Simulation summary

Sc₂FeGaC [P4/mmm, no. 123] by PET-OMat-S (machine-learned potential) → incompressibility 123 GPa
BiCrBr6 [C2] by MGGAC → maximum spin magnetic moment on a single atom 3.005 μB
NbMoSe₄ [R3m, no. 160], under 8 GPa by r²SCAN+D3(BJ) → length of lattice vector a 3.305 angstrom, c 71.33 angstrom, density ρ 7.453 g/cc, nearest-neighbor distance averaged over all atoms 2.527 angstrom, shortest Se–X distance (X in the first shell) 2.506 angstrom, longest Se bond length in the first coordination shell 2.550 angstrom
CaZn2Bi2 [P-3m1] by BEEF-vdW → volume 29.4 Å^3/atom
Be₃Zn₃Se₄Te₂ [P3m1, no. 156] by TM (remark: doubtful: it includes the strain energy of another functional's geometry) → formation energy per atom -0.48 eV/atom
Y2Sc2O [P4/mmm] by MACE-MPA-0 (machine-learned potential) → incompressibility 75 GPa
Mn₈Sn [I4/mmm, no. 139], uniaxial [001] strain of +1% by PBEsol → volume 11.5 Å^3/atom
Y5Pb2O12 [C2/m] by r2SCAN → density ρ 6.452 g/cc, nearest-neighbor distance averaged over all atoms 2.208 angstrom, length of lattice vector a 12.58 angstrom, b lattice parameter 6.115 angstrom, c 7.386 angstrom, angle between the a and c axes of the conventional cell 107.8 °
MoSeTe [C2/m, no. 12] by LDA → electronic density of states near the Fermi level (within about 0.2 eV) 0.441 states/eV per atom
TiVNiSi₃ [Amm2, no. 38], constrained to the TiNbNiSi₃ lattice by PBEsol → electronic density of states near the Fermi level (within about 0.2 eV) 0.726 states/eV per atom
TiMoSeTe3 [P-6m2] by HSE06 (remark: doubtful: it includes the strain energy of another functional's geometry) → formation energy per atom -0.62 eV/atom
alpha-Li₃N, under biaxial strain of +2% in the (0001) plane, other dimensions fixed by AM05 (remark: doubtful) → orientationally averaged electronic relative permittivity εr,∞ 5.965, n_avg (long-wavelength limit, mean over directions) 2.442; vs measured: unstrained Li3N (P6/mmm): refractive index = 2.12 (at 589 nm, only one index listed)